Computed values

Ba2CuWO6 (space group I4/mmm)
functional: hybrid DFT (HSE06)
remark: doubtful: a hybrid seldom loses a moment, so this one has probably kept a false state from its start
calculated largest gap near EF: 2.034 eV
calculated occupied-unoccupied gap: 0.000 eV
maximum local spin moment: 0.000 μ_B

Zn6S5Te (space group R3)
functional: hybrid DFT (HSE06)
calculated largest gap near EF: 2.766 eV
calculated occupied-unoccupied gap: 2.766 eV

Cd8S5SeTe2 (space group Pmm2)
functional: HSEsol
calculated largest gap near EF: 1.266 eV
calculated occupied-unoccupied gap: 1.266 eV

CdCN2 (space group R-3m), gallium dopant on a cadmium site (Ga_Cd), 12.5% Ga substitution
functional: hybrid DFT (HSE06)
calculated largest gap near EF: 2.741 eV
calculated occupied-unoccupied gap: 0.000 eV

Cd3MgS3Se (space group Pm), phosphorus dopant on a sulfur site (P_S) (site 3 of 3), 1/12 substitution
functional: DFT (PBEsol)
calculated largest gap near EF: 1.122 eV
calculated occupied-unoccupied gap: 0.000 eV

SnCdCl6 (space group R-3), neutral native cadmium interstitial (Cd_i), 32 atoms/cell
functional: vdW-DF
calculated largest gap near EF: 0.966 eV
calculated occupied-unoccupied gap: 0.907 eV

Ba2SrB2O6 (space group C2/m)
functional: r2SCAN+D4
calculated largest gap near EF: 4.235 eV
calculated occupied-unoccupied gap: 4.235 eV

IrZnF6 (space group R-3)
functional: BLYP
calculated largest gap near EF: 2.126 eV
calculated occupied-unoccupied gap: 0.000 eV

Hf2Zr2TiSe10 (space group P3m1), neutral Zr-on-Hf antisite (site 1 of 2), 45-atom cell
functional: HSE06+D3(BJ)
calculated largest gap near EF: 0.726 eV
calculated occupied-unoccupied gap: 0.726 eV

SnBiSbTe4, neutral Sn vacancy (site 2 of 2) in a sheet, 28-atom cell
functional: hybrid DFT (HSE06)
calculated largest gap near EF: 0.838 eV
calculated occupied-unoccupied gap: 0.000 eV

Cd3HgTe4 (space group Pmm2), Al substituting for Cd (site 2 of 2), 1 in 12
functional: hybrid DFT (HSE06)
calculated largest gap near EF: 0.995 eV
calculated occupied-unoccupied gap: 0.000 eV
measured: Cd0.75Hg0.25Te (alloy, F-43m): optical gap 1.15 eV (film, electrodeposited as x = 0.72, annealed at 300 C with Hg loss, optical absorption)

Al2CaO4 (space group P21/m)
functional: r2SCAN+rVV10
calculated largest gap near EF: 5.660 eV
calculated occupied-unoccupied gap: 5.660 eV

SrClBr (space group P4/nmm)
functional: HISS
calculated largest gap near EF: 5.915 eV
calculated occupied-unoccupied gap: 5.915 eV

HfS3 (space group P21/m), indium dopant on a sulfur site (In_S) (site 1 of 3), 4.17% In substitution
functional: DFT-LDA
calculated largest gap near EF: 0.224 eV
calculated occupied-unoccupied gap: 0.000 eV
measured: undoped HfS3 (ZrSe3 type, P21/m): optical gap 1.95 eV (diffuse reflectance spectroscopy)

Bi2Se2Te, sulfur dopant on a selenium site (S_Se) (3-fold site) in a sheet, 7.14% S substitution
functional: hybrid DFT (HSE06)
calculated largest gap near EF: 1.401 eV
calculated occupied-unoccupied gap: 1.401 eV

Pb3Se2Te (space group P2/m), neutral Te vacancy, 24-atom cell
functional: hybrid DFT (HSE06)
calculated largest gap near EF: 0.494 eV
calculated occupied-unoccupied gap: 0.194 eV